Calculated properties

Formula & Space group & System & Method & Remark & Calculated max. energy gap near EF [eV] & Calculated energy separation between the highest filled and lowest empty states [eV] & Total spin magnetic moment of the cell [Bohr magnetons] & Largest on-site spin moment [Bohr magnetons] \\
\hline
In₃Al₃B₂N₈ & Cmm2 & neutral missing N atom (site 4 of 4), 32-atom supercell & HSE & doubtful: a hybrid seldom loses a moment, so this one has probably kept a false state from its start & 1.690 & 0.000 & 0.000 & 0.000 \\